Calculated properties

## Hf5Te4 (space group I4/m)
DFT (r2SCAN) results
spin polarization of the current (negative for minority spin): 0.00 %
minimum directional plasma frequency: 2.68 eV
free-carrier plasma frequency along the direction where it is highest: 2.71 eV
ρ × λ: 24.0 10⁻¹⁶ Ω m²
product of bulk resistivity and mean free path along the most favourable axis: 23.4 10⁻¹⁶ Ω m²
highest ρλ among the transport axes: 24.3 10⁻¹⁶ Ω m²

## Tl2SnSb3O12 (space group P312)
r2SCAN+rVV10 results
spin polarization of the current (negative for minority spin): 0.00 %
rms electron velocity at the Fermi level: 4.78 10⁵ m/s
minimum directional plasma frequency: 2.40 eV
ρ × λ: 40.7 10⁻¹⁶ Ω m²
product of bulk resistivity and mean free path along the most favourable axis: 39.9 10⁻¹⁶ Ω m²
highest ρλ among the transport axes: 42.4 10⁻¹⁶ Ω m²

## HfPdAu (space group I4mm)
DFT (r2SCAN) results
spin polarization of the current (negative for minority spin): 0.00 %
minimum directional plasma frequency: 4.07 eV
free-carrier plasma frequency along the direction where it is highest: 4.83 eV
ρ × λ: 16.0 10⁻¹⁶ Ω m²
product of bulk resistivity and mean free path along the most favourable axis: 14.9 10⁻¹⁶ Ω m²
highest ρλ among the transport axes: 18.8 10⁻¹⁶ Ω m²

## Bi2InO6 (space group P42/mnm)
DFT (r2SCAN) results
spin polarization of the current (negative for minority spin): 0.00 %
minimum directional plasma frequency: 2.17 eV
free-carrier plasma frequency along the direction where it is highest: 2.77 eV
ρ × λ: 34.4 10⁻¹⁶ Ω m²
product of bulk resistivity and mean free path along the most favourable axis: 29.9 10⁻¹⁶ Ω m²
highest ρλ among the transport axes: 49.3 10⁻¹⁶ Ω m²

## Rh2Zn (space group Immm)
DFT (r2SCAN) results
spin polarization of the current (negative for minority spin): 13 %
minimum directional plasma frequency: 3.58 eV
free-carrier plasma frequency along the direction where it is highest: 6.15 eV
ρ × λ: 9.0 10⁻¹⁶ Ω m²
product of bulk resistivity and mean free path along the most favourable axis: 5.9 10⁻¹⁶ Ω m²
highest ρλ among the transport axes: 14.3 10⁻¹⁶ Ω m²

## AgIn (space group Pm-3m)
r2SCAN+rVV10 results
spin polarization of the current (negative for minority spin): 0.00 %
rms electron velocity at the Fermi level: 13.53 10⁵ m/s
minimum directional plasma frequency: 9.11 eV
ρ × λ: 8.3 10⁻¹⁶ Ω m²
product of bulk resistivity and mean free path along the most favourable axis: 8.3 10⁻¹⁶ Ω m²
highest ρλ among the transport axes: 8.3 10⁻¹⁶ Ω m²

## Zn3In (space group Cmcm)
r2SCAN+rVV10 results
spin polarization of the current (negative for minority spin): 0.00 %
rms electron velocity at the Fermi level: 13.92 10⁵ m/s
minimum directional plasma frequency: 7.07 eV
ρ × λ: 10.1 10⁻¹⁶ Ω m²
product of bulk resistivity and mean free path along the most favourable axis: 8.6 10⁻¹⁶ Ω m²
highest ρλ among the transport axes: 14.0 10⁻¹⁶ Ω m²

## SrAuHg4 (space group P-6)
DFT (r2SCAN) results
spin polarization of the current (negative for minority spin): 0.00 %
minimum directional plasma frequency: 3.34 eV
free-carrier plasma frequency along the direction where it is highest: 4.03 eV
ρ × λ: 21.7 10⁻¹⁶ Ω m²
product of bulk resistivity and mean free path along the most favourable axis: 18.5 10⁻¹⁶ Ω m²
highest ρλ among the transport axes: 23.7 10⁻¹⁶ Ω m²

## HfZr2C2 (space group R-3m)
DFT (r2SCAN) results
spin polarization of the current (negative for minority spin): 0.00 %
minimum directional plasma frequency: 1.67 eV
free-carrier plasma frequency along the direction where it is highest: 2.92 eV
ρ × λ: 26.2 10⁻¹⁶ Ω m²
product of bulk resistivity and mean free path along the most favourable axis: 21.6 10⁻¹⁶ Ω m²
highest ρλ among the transport axes: 45.8 10⁻¹⁶ Ω m²

## C15 TaCr2
r2SCAN+rVV10 results
spin polarization of the current (negative for minority spin): 0.00 %
rms electron velocity at the Fermi level: 3.25 10⁵ m/s
minimum directional plasma frequency: 4.18 eV
ρ × λ: 10.2 10⁻¹⁶ Ω m²
product of bulk resistivity and mean free path along the most favourable axis: 10.2 10⁻¹⁶ Ω m²
highest ρλ among the transport axes: 10.2 10⁻¹⁶ Ω m²

## Cu6Zn6Al (space group I4/mmm)
DFT (r2SCAN) results
spin polarization of the current (negative for minority spin): 0.00 %
minimum directional plasma frequency: 8.08 eV
free-carrier plasma frequency along the direction where it is highest: 8.42 eV
ρ × λ: 9.2 10⁻¹⁶ Ω m²
product of bulk resistivity and mean free path along the most favourable axis: 8.7 10⁻¹⁶ Ω m²
highest ρλ among the transport axes: 10.2 10⁻¹⁶ Ω m²

## Ti6Ni17Si7 (space group Fm-3m)
DFT (r2SCAN) results
spin polarization of the current (negative for minority spin): 0.00 %
minimum directional plasma frequency: 1.84 eV
free-carrier plasma frequency along the direction where it is highest: 1.84 eV
ρ × λ: 28.6 10⁻¹⁶ Ω m²
product of bulk resistivity and mean free path along the most favourable axis: 28.6 10⁻¹⁶ Ω m²
highest ρλ among the transport axes: 28.6 10⁻¹⁶ Ω m²